First-principles data

Zr5Sn3 (P63/mcm)
functional: DFT (r2SCAN)
remark: doubtful: the average over energy may be far from the value at the Fermi level itself, and can even change the other way
density of states within about 0.4 eV of the Fermi level: 0.578 states/eV per atom

B6AlSb7 (Cm, no. 8), -2.4% [100] uniaxial strain
functional: PET-OMAD-S+D3(BJ) (machine-learned potential)
volume: 18.4 Å³ per atom

LiAg2SbI6 (P4/m, no. 83)
functional: DFT (PBE)
formation energy: -0.33 eV per atom

Li4Cd2HfGeS8 (Pm), at 0.5 GPa
functional: DFT (PBEsol)
calculated smallest direct gap: 2.499 eV

SnGeSb4S8 (Cm)
functional: DFT (PBE)
formation energy: -0.20 eV per atom

Nb5Al2C3 (R-3m, no. 166), (0001) in-plane biaxial strain of +2.25%
functional: DFT (PBE)
calculated band gap: 0.00 eV

ZrNbGeSi (R3m)
functional: PET-OMat-S (machine-learned potential)
remark: without LO-TO splitting
highest zone-center phonon: 368 cm⁻¹

In2GaAl3N6 (Cm, no. 8)
functional: PET-OMat-S (machine-learned potential)
volume: 12.4 Å³ per atom

PtVSi (P63/mmc, no. 194), (0001) in-plane biaxial strain of +1.5%
functional: rSCAN
density of states within about 0.2 eV of the Fermi level: 0.586 states/eV per atom
spin polarisation near the Fermi level: 41.30 %
largest spin moment on one atom: 2.091 μB

Ag4PdAuSn2 (Pm, no. 6)
functional: PW91
density of states within about 0.2 eV of the Fermi level: 0.310 states/eV per atom

HgZnSSe (R3m, no. 160)
functional: DFT (PBE)
volume: 25.1 Å³ per atom

Ag2PdSn (P3m1, no. 156), at a pressure of 8 GPa
functional: DFT (PBEsol)
density of states within about 0.4 eV of the Fermi level: 0.348 states/eV per atom